Computed values

Formula & Space group & Theory & Occupation n_3d per Ti atom & Occupied Ti 3d band center relative to the Fermi level [eV] & Occupation n_3d per Fe atom & Occupied Fe 3d band center relative to the Fermi level [eV] & Occupation n_4d per Rh atom & Occupied Rh 4d band center relative to the Fermi level [eV] \\
\hline
Ti2FeRh & P4/mmm & r²SCAN & 2.8 & -2.50 & 6.9 & -2.19 & 8.3 & -3.60 \\